Simulation summary

the reaction Ti(C6H6)2(g) + 4 SiH3Cl(g) → TiSi2(s) + C6H6(g) + 2 SiCl2(g) + 3 C2H2(g) + 6 H2(g) by ωB97M-V with measured sublimation enthalpies and rev-vdW-DF2's formation energy of the solid (remark: this method missed its lab check) => reaction enthalpy at 298 K 6.46 eV
reaction Ni(acac)2(g) + CH3OH(g) → Ni(s) + 2 Hacac(g) + HCHO(g), Hacac: acetylacetone (enol), acac: acetylacetonate by ωB97M-V with measured sublimation enthalpies (remark: this method missed its lab check) => reaction enthalpy at 298 K 0.38 eV
reaction Al(CH3CH(CH2)CH3)3(g) + 1/3 [CuI]3(g) → Cu(s) + Al(CH3CH(CH2)CH3)2I(g) + CH3C(CH2)CH3(g) + 1/2 H2(g) by ωB97M(2) with measured sublimation enthalpies (remark: the same calculation in ωB97M-V missed its lab check) => reaction enthalpy at 298 K 0.07 eV
reaction Ir(CH2CHCH2)(CO)3(g) + 1/4 O2(g) → Ir(s) + CH2CCH2(g) + 3 CO(g) + 1/2 H2O(g) by CCSD(T) with measured sublimation enthalpies => reaction enthalpy at 298 K 1.28 eV